First-principles data

When the Ti2Mn3Si (10-10) surface (P63/mmc, No. 194) (8.2 Å film) is calculated with PET-OMat-S (machine-learned potential), the surface formation energy is 2.55 J/m^2. We ran PET-OMat-S (machine-learned potential) on the Ta5Nb4Pt (110) surface (P4/mmm, No. 123) (9.3 Å film) and found that its surface formation energy is 2.10 J/m^2. We ran PBEsol on the Na2ThAg2Se4 (001) surface (C2/m, No. 12) (13.9 Å film) and found that its surface formation energy is 0.19 J/m^2. When the Ni3Ge4 (001) surface (C2/m, No. 12) (9.3 Å film) is calculated with LDA (remark: doubtful: it includes the strain energy of another functional's geometry), the surface formation energy is 1.50 J/m^2. We ran PBEsol on the Hf2Ta2CN3 (11-20) surface (P-3m1, No. 164) (7.7 Å film) and found that its surface formation energy is 3.09 J/m^2. When the L10 FeNi (110) surface (5.2 Å film) is calculated with LDA (remark: doubtful: it includes the strain energy of another functional's geometry), the surface formation energy is 3.36 J/m^2. When the ordered Mg0.4Zn0.6S (100) surface (Imm2, No. 44) (5.8 Å film) is calculated with HISS (remark: doubtful: it includes the strain energy of another functional's geometry), the surface formation energy is 0.60 J/m^2. When the Y4AgAl3 (110) surface (P4/mmm, No. 123) (7.5 Å film) is calculated with r2SCAN+SOC (remark: doubtful: it includes the strain energy of another functional's geometry), the surface formation energy is 1.18 J/m^2. We ran PET-MAD-S 1.6 (machine-learned potential) on the (110) surface of Pt5Ge (C2/m) (13.4 Å film) and found that its surface formation energy is 1.53 J/m^2. When the Rb2PdSe2 (100) surface (Immm, No. 71) (3.8 Å film) is calculated with PBEsol, the surface formation energy is 0.55 J/m^2. We ran WC on the CuPbAsO4 (001) surface (P-1, No. 2) (15.0 Å film) (remark: doubtful: it includes the strain energy of another functional's geometry) and found that its surface formation energy is 0.66 J/m^2. When the Fe5Rh (100) surface (C2/m, No. 12) (17.2 Å film) is calculated with HSE06 (remark: doubtful: it includes the strain energy of another functional's geometry), the surface formation energy is 2.01 J/m^2. We ran HSEsol on the elemental selenium (010) surface (Cmcm, No. 63) (7.8 Å film) (remark: doubtful: it includes the strain energy of another functional's geometry) and found that its surface formation energy is 0.35 J/m^2. When Se (P3121) is measured, the mean surface energy is 0.291 J/m² (sessile drop). When the PdNi3 (11-20) surface (R-3m, No. 166) (6.4 Å film) is calculated with r2SCAN, the surface formation energy is 2.03 J/m^2. When the TaNi4Ga (100) surface (C2/m, No. 12) (6.4 Å film) is calculated with MACE-MPA-0 (machine-learned potential), the surface formation energy is 1.81 J/m^2. When the Cs2NaTiCl6 (110) surface (Fm-3m, No. 225) (14.6 Å film) is calculated with LDA (remark: doubtful: it includes the strain energy of another functional's geometry), the surface formation energy is 0.35 J/m^2. We ran revTPSS on the AgF2H (11-20) surface (R-3m, No. 166) (3.7 Å film) (remark: doubtful: it includes the strain energy of another functional's geometry) and found that its surface formation energy is 0.13 J/m^2. When the (010) surface of Ba3Ge4 (Immm) (10.0 Å film) is calculated with HSE06 (remark: doubtful: it includes the strain energy of another functional's geometry), the surface formation energy is 0.74 J/m^2. When the cadmium(II) telluride (100) surface (Pnma, No. 62) (14.1 Å film) is calculated with PBEsol+D3(BJ) (remark: doubtful: it includes the strain energy of another functional's geometry), the surface formation energy is 0.29 J/m^2. When the Cd5S2Se2Te (010) surface (Cm, No. 8) (8.6 Å film) is calculated with r2SCAN+SOC (remark: doubtful: it includes the strain energy of another functional's geometry), the surface formation energy is 0.35 J/m^2. We ran PBEsol on the cerium disulfide (100) surface (P4/nmm, No. 129) (12.0 Å film) and found that its surface formation energy is 0.45 J/m^2. We ran r2SCAN on the ThCuAsO (100) surface (P4/nmm, No. 129) (7.9 Å film) and found that its surface formation energy is 1.39 J/m^2. We ran MACE-MPA-0 (machine-learned potential) on the (100) surface of UPS (P4/nmm) (14.8 Å film) and found that its surface formation energy is 1.17 J/m^2. When the ordered W0.5Mo0.5Ge (11-20) surface (P-6m2, No. 187) (11.1 Å film) is calculated with LDA (remark: doubtful: it includes the strain energy of another functional's geometry), the surface formation energy is 2.44 J/m^2. We ran SevenNet-0 (machine-learned potential) on the CaNiSi2 (11-20) surface (P63/mmc, No. 194) (3.8 Å film) and found that its surface formation energy is 0.91 J/m^2. When the Mo2Sb3 (100) surface (C2/m, No. 12) (5.9 Å film) is calculated with LDA (remark: doubtful: it includes the strain energy of another functional's geometry), the surface formation energy is 0.83 J/m^2. We ran HSE06 on the (110) surface of Hf3Zr2CN4 (I4mm) (9.1 Å film) (remark: doubtful: it includes the strain energy of another functional's geometry) and found that its surface formation energy is 1.54 J/m^2. We ran HSE06 on the (311) surface plane of awaruite (Ni3Fe) (5.3 Å film) (remark: doubtful: it includes the strain energy of another functional's geometry) and found that its surface formation energy is 2.32 J/m^2. When the BiSb3Te6 (100) surface (Imm2, No. 44) (8.7 Å film) is calculated with HSE06 (remark: doubtful: it includes the strain energy of another functional's geometry), the surface formation energy is 0.04 J/m^2. When the (100) surface of Ru3Ir (Imm2) (4.1 Å film) is calculated with PBEsol, the surface formation energy is 3.63 J/m^2. We ran PBEsol on the Sn2Ge3SeTe4 (100) surface (Imm2, No. 44) (6.3 Å film) and found that its surface formation energy is 0.48 J/m^2. When the (11-20) surface of IrB (P-6m2) (13.6 Å film) is calculated with r2SCAN+SOC, the surface formation energy is 2.31 J/m^2.